First-principles data

transition-state theory on RPBE//r²SCAN+rVV10 predicts that the reaction N-TaCl4* + N2H4 → N-TaCl3(NHNH2)* + HCl (co-reactant's ligand exchange; following N-H* + TaCl5 → N-TaCl4* + HCl; the grafted Ta is bonded to one N of the surface; one surface proton has also moved) on (0001) surface of β-Si3N4 covered with NH2 (6.0 nm⁻²) and NH (6.0 nm⁻²) (in-plane supercell area of 1.50 nm²) (remark: r2SCAN+rVV10 missed its lab check on barriers; a higher saddle may lie on the way; other bonds change too; the products lie above the transition state; this method's largest rise lies between other states) has a log10 of the rate constant of crossing the barrier in s⁻¹ (from the adsorbed state, 400 °C) of 1.8.